## CdSe (P4₂/mnm), [110]–[001] shear strain: +2.4%
HSE results
calculated Eg: 1.61 eV
experiment: unstrained CdSe (phase not stated): band gap = 1.7 eV (bulk macrocrystals)

## HgCd₃Se₃Te (P3m1)
HSE results
calculated Eg: 0.47 eV

## SnPbSi₂O₈ (C2/m), lattice fixed to that of SnGeSi₂O₈
HSE results
calculated Eg: 4.39 eV

## Ga3P2As (P3m1)
QSGW results
calculated Eg: 2.14 eV

## FrAg4Br5 (Immm)
mBEEF results
calculated Eg: 1.47 eV

## MnNi (Pmmn)
GGA-PBEsol results
calculated Eg: 0.00 eV
experiment: MnNi (L1_0, P4/mmm): band gap = 0 eV (a metal, no gap)

## ordered ZnS₀.₇₅Te₀.₂₅ (R3m), under uniaxial strain of -1.5% in the [0001] direction
rSCAN results
calculated Eg: 0.73 eV

## MgGa2GeN4 (Pmm2)
HISS results
calculated Eg: 3.27 eV

## 1T-VSe2 (P-3m1)
HSE06+D3(BJ) results
calculated Eg: 0.00 eV

## Cu₇Sn (Fm-3m)
HSE results
calculated Eg: 0.00 eV

## BeZnIBr3 (P1)
HISS+SOC results
calculated Eg: 5.28 eV

## Nb₂CuGe (P4/mmm)
GGA-PBEsol results
calculated Eg: 0.00 eV

## Mg₂CdZnS₄ (I-42m)
HSE results
calculated Eg: 3.44 eV

## ZrO₂ (P4₂/nmc)
DD-RSH-CAM+SOC results
calculated Eg: 6.80 eV
experiment: band gap = 5.8 eV (tetragonal)

## Sc₂Se₃ (Immm)
HSE results
calculated Eg: 1.49 eV
experiment: Sc2Se3 (Fddd): band gap = 2.13 eV

## ZnTiO₃ (Cmc2₁)
HSE results
calculated Eg: 4.08 eV
experiment: ZnTiO3 (R-3): band gap = 3.06 eV

## MgSc₂GeO₆ (R-3)
GW (G0W0 from HSE06) results
calculated Eg: 7.81 eV

## Cs₄TeSeS₄ (Cm)
DD-RSH-CAM results
calculated Eg: 3.09 eV

## Ta₄C (I4₁/amd)
HSE results
calculated Eg: 0.00 eV

## Ba₂HfZrO₆ (P4/mmm), (001) in-plane biaxial strain of -0.8%
LDA results
calculated Eg: 3.17 eV

## FeTaO₄ (I-4m2)
PBEsol+DMFT results
calculated Eg: 1.43 eV

## Cd₂Zn₃S₂Te₃ (R3m), under 0.5 GPa pressure
DD-r2SCANH results
calculated Eg: 1.24 eV

## Ba2HfO4 (Pbam)
HSE results
calculated Eg: 4.42 eV

## LiAlI₄ (I-4)
LMBJ results
calculated Eg: 4.37 eV